DFT results

Crystal; Symmetry; System; Functional; Result
cubic RhGe2; Fm-3m; -; rSCAN; calculated band gap 0.00 eV
orthorhombic indium(III) antimonide; Cmcm; (010) plane strained biaxially by +1%, remaining dimensions unchanged; DFT-r2SCAN; "density of states within about 0.4 eV of the Fermi level 0.387 states/eV per atom; energy relative to the unstrained cell 1.748 meV/atom; mean in-plane stress, positive in tension 0.864 GPa"
tetragonal silver aluminum diselenide; P-4m2; -; DFT-r2SCAN; median energy of the optical transitions 5.892 eV
C10H4Br2N4S4; P21/c; -; TM; electron effective mass 1.69 electron masses
tetragonal LiLa2AuO2Se2; P-4m2; -; RS-DDH; calculated band gap 2.25 eV
monoclinic Sr4SiGe3; Cm; -; DFT (LDA); density of states within about 0.2 eV of the Fermi level 0.393 states/eV per atom
trigonal VSnPt2S8; P3m1; -; r²SCAN+D3(BJ); formation energy -0.63 eV per atom
monoclinic C6H10S2; P21/c; -0.75% isotropic strain within the (001) plane; r²SCAN+D3(BJ); hole mass (harmonic mean over directions) 1.382 m_e
tetragonal Ti4Mo; I4/m; uniaxially strained by +1% along [100]; EAM (force field); "energy relative to the unstrained cell 0.439 meV/atom; uniaxial stress, positive in tension 0.803 GPa"
orthorhombic GeSb2; Pbam; -; rev-vdW-DF2; volume 29.9 Å³ per atom
triclinic C12H12N2Te2; P-1; uniaxially strained by +2.4% along [001]; DD-RSH-CAM; calculated smallest direct gap 3.117 eV
monoclinic SrMnCl4; P2/m; keeping the CaMnCl4 lattice; DFT-HSE06; calculated band gap 4.73 eV